Computed values

[LAK + Landauer transport] Mo-decorated Σ3(111)/[1-10] coherent twin GB in fcc-Rh, substitutional at Rh site, 1.33 solute atoms/nm² (remark: the same calculation in r2SCAN missed its lab check on pure metals' clean boundaries; may not be converged): excess specific resistance relative to the clean boundary = 0.0581 fΩ m², RA product = 0.125 fΩ m², average electron reflection coefficient = 21.9 %, Landauer conductance per unit cross-sectional area = 1.748 ×10¹⁵ S/m²